Simulation summary

Compound; System; Functional; Remark; ¹⁷O NMR quadrupolar coupling parameter C_Q [MHz]
amorphous InGaZnO4; "O atom (bonded to 2 In and 1 Ga; 3.11 Å from the defect) at an O vacancy holding one H (charge +1; as H on metal; the missing O was bonded to 1 In, 1 Ga and 2 Zn; nearest metals Ga at 2.0 Å, Zn at 2.2 Å, Zn at 2.4 Å, In at 3.0 Å and Ga at 3.1 Å)"; LAK on r2SCAN geometries; "such values missed their lab check; a learned potential made the glass"; 3.68